Simulation summary

formula  symmetry  case  functional  remark  result  lab value
LaCO3F  P-62m  +2.4% shear strain between [0001] and [11-20]  DFT-PBEsol  -  static permittivity 14.2  -
Mo1 Nb1 P3 Ta1  R3  -  r2SCAN+SOC  -  energy of formation -0.93 eV per atom  -
Ba2 Cd1 F6  Immm  -  WC  -  energy of formation -3.39 eV per atom  -
Ag3 Au1 Mg2 Y2  I4mm  -  DFT-HSE06  -  volume 21.3 Å³ per atom  -
theta-aluminum oxide  -  under uniaxial strain of -1.5% in the [010] direction  DFT-r2SCAN  -  static permittivity 8.2  unstrained Al2O3 (amorphous): static permittivity 9.8 (ac value)
Ti3MoIr2  Cmmm  +1% biaxial strain in the (001) plane  DFT-r2SCAN  -  longest distance from Ti to its first shell of neighbours 2.719 Å; strain normal to the (001) plane -0.859 %  -
Au4InSn3  Pmm2  -  r2SCAN+SOC  -  density of states within about 0.2 eV of the Fermi level 0.302 states/eV per atom  -
ilmenite NiTiO3  R-3  +3% uniaxial strain along [1-100]  PBEsol+DMFT  not the ground state  calculated band gap 3.17 eV  -